Calculations on a two-dimensional crystal of Li2PdI6 (space group P-31m) (1-layer-thick film) with mBEEF yield a CBM depth below vacuum of 5.42 eV.
With PBEsol+D3(BJ), we obtain for a two-dimensional crystal of ordered InSe0.75S0.25 (remark: doubtful) a CBM depth below vacuum of 4.56 eV.
Calculations on the K2CaSn2S4(010) surface (space group C2/m) (8.1 Å thick film) with r2SCAN+rVV10 yield a CBM depth below vacuum of 3.17 eV.
Calculations on the (010) surface of Ga2SSe2 (space group Cm) (11.3 Å film) with GGA-PBEsol yield a CBM depth below vacuum of 4.25 eV.
With DFT-LDA, we obtain for the CsTlTe(11-20) surface (space group P3m1) (12.4 Å thick film) a CBM depth below vacuum of 2.87 eV.
Calculations on the NaDySe2(11-20) surface (space group R-3m) (4.1 Å thick film) with SCAN+rVV10 yield a CBM depth below vacuum of 5.02 eV.
With GGA-PBEsol, we obtain for the BaYNO(010) surface (space group Pca21) (8.4 Å thick film) a CBM depth below vacuum of 1.00 eV.
With BEEF-vdW, we obtain for the NiWO4(010) surface (space group P21/c) (4.7 Å thick film) a CBM depth below vacuum of 6.54 eV.
Calculations on the (110) surface of LiAlTe2 (space group I-42d) (11.2 Å film) with DFT-LDA yield a CBM depth below vacuum of 3.80 eV.
Calculations on the AgCd2AlSe4(100) surface (space group I-42m) (6.0 Å thick film) with GGA-PBEsol yield a CBM depth below vacuum of 4.50 eV.
Calculations on the alpha-cristobalite SiO2(101) surface (space group P41212) (12.3 Å thick film) with HSE06 hybrid DFT yield a CBM depth below vacuum of 2.11 eV. In experiments on SiO2 (amorphous), the electron affinity is 0.9 eV (300 K, approximate).
Calculations on the KSrBr3(100) surface (space group Cmcm) (8.8 Å thick film) with HSE06 hybrid DFT yield a CBM depth below vacuum of 2.30 eV.
With DFT-LDA, we obtain for a two-dimensional crystal of LiH2N (space group C2/c) (3-layer-thick film) a CBM depth below vacuum of 1.96 eV.
Calculations on the Rb2PdF6(111) surface (space group Fm-3m) (19.8 Å thick film) with HSE06 hybrid DFT yield a CBM depth below vacuum of 3.91 eV.
With DFT-LDA, we obtain for the (100) surface of AgCu2PSe4 (space group I-42m) (11.4 Å film) a CBM depth below vacuum of 4.50 eV.
Calculations on a (010) slab of bowieite (Rh2S3) (11.9 Å thick film) with HSE06 hybrid DFT yield a CBM depth below vacuum of 5.45 eV.
Calculations on a two-dimensional crystal of SbSeCl (space group P3m1) (1-layer-thick film) with DFT-LDA (remark: doubtful) yield a CBM depth below vacuum of 4.63 eV.
With HISS+SOC, we obtain for a (010) film of LaPTe (about 8 Å thick (on the ordered crystal's own axes), with Se for the outermost Te) a CBM depth below vacuum of 3.97 eV.
With r2SCAN meta-GGA, we obtain for the Ge5S2Se2Te(010) surface (space group Cm) (7.8 Å thick film) a CBM depth below vacuum of 4.04 eV.
With rVV10, we obtain for a sheet of VPt4S3Se7 (space group Cm) (2 layers) (remark: doubtful) a CBM depth below vacuum of 4.95 eV.
Calculations on the Cd3ZnS3Te(11-20) surface (space group R3m) (12.4 Å thick film) with GGA-PBEsol yield a CBM depth below vacuum of 4.72 eV.
Calculations on the RbAuS2(100) surface (space group Cmcm) (8.5 Å thick film) with HSE06 hybrid DFT yield a CBM depth below vacuum of 3.54 eV.
With GGA-PBEsol, we obtain for the SrScAgSeTe2(110) surface (space group Cmcm) (8.1 Å thick film) a CBM depth below vacuum of 3.70 eV.
Calculations on the Ba3NF3(010) surface (space group P21/m) (6.0 Å thick film) with DFT-LDA yield a CBM depth below vacuum of 1.34 eV.
With HISS, we obtain for the Zr5Te4(001) surface (space group I4/m) (3.8 Å thick film) a CBM depth below vacuum of 3.51 eV.
With GGA-PBEsol, we obtain for the A-La2O3(10-11) surface (5.9 Å thick film) a CBM depth below vacuum of 1.16 eV. Experiment gives La2O3 (P-3m1) an electron affinity of 1.9 eV.
Calculations on the SrZnO2(010) surface (space group Pnma) (8.3 Å thick film) with GGA-PBEsol yield a CBM depth below vacuum of 2.65 eV.
Calculations on a film with its surfaces parallel to the (100) planes of BeTl2SiTe4 (thickness ≈ 8 Å, indices referred to the ordered cell, Se substituted for the outermost Te) with BEEF-vdW yield a CBM depth below vacuum of 5.11 eV.
Calculations on a film with its surfaces parallel to the (110) planes of Fr2Se (~15 Å thick) with r2SCAN meta-GGA yield a CBM depth below vacuum of 1.57 eV.
With GGA-PBEsol, we obtain for the Cd5ZnTe6(10-10) surface (space group P31m) (13.6 Å thick film) a CBM depth below vacuum of 3.88 eV.
With r2SCAN+D3(BJ), we obtain for the K2CdSnS4(100) surface (space group C2) (14.2 Å thick film) a CBM depth below vacuum of 3.71 eV.
Calculations on a two-dimensional crystal of ZrSe2Cl2 (space group C2/m) (1-layer-thick film) with HSE12 yield a CBM depth below vacuum of 3.99 eV.